{"formula": "gallium vacancy in the vicinity of the interface between a pseudomorphic Al₀.₂₅Ga₀.₇₅N layer and GaN(0001)", "case": "3.6 Å into the GaN from interface 1, the Ga face, (0001), of GaN against Al0.25Ga0.75N, at a site bonded to 4 N", "xc": "HISS", "remark": "one site in one model; shallow levels aren't counted; the defect moves or rebonds away from this site; includes a wider rearrangement of the stack; a broken-symmetry spin state", "stable charge state at the VBM of GaN [e]": 4, "stable defect charge state at EF = EC of GaN [e]": -3}
{"formula": "S_N at a two-Si-backed N dangling-bond site near the interface of Si₃N₄ with the polar faces of GaN", "case": "2.5 Å into the amorphous Si3N4 from interface 2, the N face, (000-1), of GaN against Si3N4", "xc": "HSE06 hybrid DFT", "remark": "one site in one model; shallow levels aren't counted", "stable charge state at the VBM of GaN [e]": 2, "stable defect charge state at EF = EC of GaN [e]": 0.00}
{"formula": "Ga_Si near the SiO₂/GaN polar-face interfaces", "case": "2.0 Å into the amorphous SiO2 from interface 1, the Ga face, (0001), of GaN against SiO2, at a site bonded to 4 O", "xc": "TASK", "remark": "one site in one model; shallow levels aren't counted", "stable charge state at the VBM of GaN [e]": 0.00, "stable defect charge state at EF = EC of GaN [e]": -1}
{"formula": "Ca on Ga's site near the interface of Al2O3 on GaN(0001)", "case": "3.3 Å into the GaN from interface 1, the Ga face, (0001), of GaN against Al2O3", "xc": "HSE06 hybrid DFT", "remark": "one site in one model; shallow levels aren't counted", "stable charge state at the VBM of GaN [e]": 1, "stable defect charge state at EF = EC of GaN [e]": -1}
{"formula": "Ga dangling bond (backed by three N) with Si in place of the Ga near the interface of HfO2 on GaN(0001)", "case": "0.7 Å into the GaN from interface 1, the Ga face, (0001), of GaN against HfO2", "xc": "HISS", "remark": "one site in one model; shallow levels aren't counted", "stable charge state at the VBM of GaN [e]": 2, "stable defect charge state at EF = EC of GaN [e]": 0.00}